Simulation summary

Ti2S (Pnma, No. 62) by r²SCAN → ħω_p (intraband, unscreened) 2.76 eV, minimum unscreened ħω_p over polarizations 2.48 eV, lowest plasmon energy 20.94 eV, LSPR quality factor −ε′/ε″ (λ = 633 nm) 0.10, solar absorptivity of the opaque material 40 %, visible light transmittance of a 10 nm film 21 %
BaMgAg2Ga (Imm2) by r²SCAN → ħω_p (intraband, unscreened) 4.39 eV, minimum unscreened ħω_p over polarizations 3.32 eV, lowest plasmon energy 8.77 eV, LSPR quality factor −ε′/ε″ (λ = 633 nm) 0.88, solar absorptivity of the opaque material 33 %, visible light transmittance of a 10 nm film 35 %